formula  space group  functional  result
CdAgBa2  #38  r²SCAN  density 5.35 g/cm³; energy above competing phases 25 meV/atom; cohesive energy 2.28 eV/atom; states at Fermi level 0.80 per eV per atom
NiNbSi  #62  r²SCAN  density 7.43 g/cm³; energy above competing phases -47 meV/atom; cohesive energy 6.01 eV/atom; states at Fermi level 0.61 per eV per atom
Al2InN3  #36  r²SCAN  density 4.92 g/cm³; energy above competing phases 8 meV/atom; cohesive energy 5.11 eV/atom
Ba8Sr23MnO32  Pmmm  PBE0  density 5.28 g/cm³; energy above competing phases 63 meV/atom
GaHg2AgSe4  #121  r²SCAN  density 6.84 g/cm³; energy above competing phases 5 meV/atom; cohesive energy 2.49 eV/atom
W3Ca2O8  #8  r2SCAN+U  density 7.69 g/cm³; energy above competing phases 170 meV/atom
Zr3Sb2Se  #71  r²SCAN  density 7.01 g/cm³; energy above competing phases 206 meV/atom; cohesive energy 4.97 eV/atom; states at Fermi level 0.57 per eV per atom
Ta4N5  I4/m  LDA  density 13.55 g/cm³; energy above competing phases 32 meV/atom; states at Fermi level 0.17 per eV per atom